Zr2Pd2AlSb (I-42d) by SevenNet-l3i5 (machine-learned potential) → elastic constant C44 34.82 GPa, Poisson's ratio (Hill average) 0.369, longitudinal speed of sound in a polycrystal 4.940 km/s, transverse speed of sound in a polycrystal 2.251 km/s, elastic Debye temperature 273.7 K
VCo2Si3 (R3m) by PET-OMat-S (machine-learned potential) → elastic constant C44 82.28 GPa, Poisson's ratio (Hill average) 0.308, longitudinal speed of sound in a polycrystal 7.068 km/s, transverse speed of sound in a polycrystal 3.722 km/s, elastic Debye temperature 526.0 K
YRh4Ge2 (P4_2/mnm) by PET-OMAD-S (machine-learned potential) → elastic constant C44 67.76 GPa, Poisson's ratio (Hill average) 0.352
TiTaWAl (P4mm) by PET-OMAD-S (machine-learned potential) → elastic constant C44 86.57 GPa, Poisson's ratio (Hill average) 0.301, longitudinal speed of sound in a polycrystal 4.847 km/s, transverse speed of sound in a polycrystal 2.584 km/s, elastic Debye temperature 339.9 K
CaLaSe2 (P4/mmm) by SevenNet-0 (machine-learned potential) → elastic constant C44 11.88 GPa, Poisson's ratio (Hill average) 0.330
MgZn2SSe2 (I-4m2) by SevenNet-0 (machine-learned potential) → elastic constant C44 29.98 GPa, Poisson's ratio (Hill average) 0.328, longitudinal speed of sound in a polycrystal 4.642 km/s, transverse speed of sound in a polycrystal 2.349 km/s, elastic Debye temperature 273.5 K
MgLaNi2Si2 (P-3m1) by SevenNet-l3i5 (machine-learned potential) → elastic constant C44 49.79 GPa, Poisson's ratio (Hill average) 0.309, longitudinal speed of sound in a polycrystal 5.607 km/s, transverse speed of sound in a polycrystal 2.948 km/s, elastic Debye temperature 383.6 K
IrRh2Zn (I4/mmm) by PET-OMAD-S (machine-learned potential) → elastic constant C44 168.4 GPa, Poisson's ratio (Hill average) 0.270, longitudinal speed of sound in a polycrystal 5.449 km/s, transverse speed of sound in a polycrystal 3.060 km/s, elastic Debye temperature 425.9 K
Hf2TaGe2 (P4/mbm) by SevenNet-0 (machine-learned potential) → elastic constant C44 43.61 GPa, Poisson's ratio (Hill average) 0.366, longitudinal speed of sound in a polycrystal 4.145 km/s, transverse speed of sound in a polycrystal 1.903 km/s, elastic Debye temperature 243.1 K
RbBaHgBi (F-43m) by GGA-PBEsol → elastic constant C44 16.86 GPa, Poisson's ratio (Hill average) 0.246, longitudinal speed of sound in a polycrystal 2.426 km/s, transverse speed of sound in a polycrystal 1.408 km/s, elastic Debye temperature 139.4 K
FeCo3Pd2 (P3m1) by PET-OMat-S (machine-learned potential) → elastic constant C44 46.61 GPa, Poisson's ratio (Hill average) 0.323, longitudinal speed of sound in a polycrystal 4.858 km/s, transverse speed of sound in a polycrystal 2.483 km/s, elastic Debye temperature 355.1 K
InAl4Sb5 (I-4m2) by PET-MAD-S 1.6 (machine-learned potential) → elastic constant C44 32.92 GPa, Poisson's ratio (Hill average) 0.284, Vickers hardness (empirical estimate) 3.744 GPa, longitudinal speed of sound in a polycrystal 4.264 km/s, transverse speed of sound in a polycrystal 2.342 km/s, elastic Debye temperature 248.7 K
SrMgPd4Sn2 (R-3m) by MACE-MPA-0 (machine-learned potential) → elastic constant C44 23.77 GPa, Poisson's ratio (Hill average) 0.307, longitudinal speed of sound in a polycrystal 3.427 km/s, transverse speed of sound in a polycrystal 1.809 km/s, elastic Debye temperature 219.8 K
CdSn4Te5 (I4) by PET-OMAD-S (machine-learned potential) → elastic constant C44 10.33 GPa, Poisson's ratio (Hill average) 0.295, longitudinal speed of sound in a polycrystal 3.204 km/s, transverse speed of sound in a polycrystal 1.728 km/s, elastic Debye temperature 184.7 K
BaLa3 (P4/mmm) by PET-OMAD-S (machine-learned potential) (remark: doubtful: it relaxed to a cell whose proportions differ from the given one's by over 8%) → elastic constant C44 5.37 GPa, Poisson's ratio (Hill average) 0.334, longitudinal speed of sound in a polycrystal 1.987 km/s, transverse speed of sound in a polycrystal 0.991 km/s, elastic Debye temperature 98.01 K
ZrSi3S8 (P-3m1) by DFT-LDA → elastic constant C44 12.71 GPa, highest zone-centre vibration of the computed cell 516.4 cm⁻¹, Poisson's ratio (Hill average) 0.252